InGaZnO4 (amorphous, low density, 4.75 g/cm³), Zn atom (bonded to 4 O; 3.18 Å from the defect) at interstitial H (charge -1; as a hydroxyl; nearest metals Ga at 2.5 Å, Zn at 2.5 Å, Ga at 2.9 Å, Zn at 2.9 Å and Zn at 3.2 Å) by DFT (r2SCAN) (remark: such values missed their lab check; a learned potential made the glass; metals trap two of the electrons, and in HSE06 such forms are almost never as stable as charge +1; includes a lasting rearrangement of the glass) -> ⁶⁷Zn C_Q 36.3 MHz, EFG asymmetry parameter η 0.84